Calculated properties

When a (001) slab of tetragonal ErVO₄ (I4₁/a) (5.5 Å thick film) is calculated with DFT (r2SCAN), the electron affinity is 4.76 eV.
When a (100) slab of tetragonal YIr₂GaSi (P4/nmm) (10.2 Å thick film) is calculated with DFT-LDA, the density of states within about 0.2 eV of the Fermi energy is 0.649 states/eV per atom.
When rhombohedral Zr₂InN (R-3m) is calculated with HSE12s, the density of states within about 0.2 eV of the Fermi energy is 0.377 states/eV per atom and the mean magnitude of the group velocity on the Fermi surface is 4.536 10⁵ m/s.
We ran MS1 on a (001) slab of cubic TiAl₁₂ (Im-3) (7.6 Å thick film) and found that its calculated energy band gap is 0.00 eV.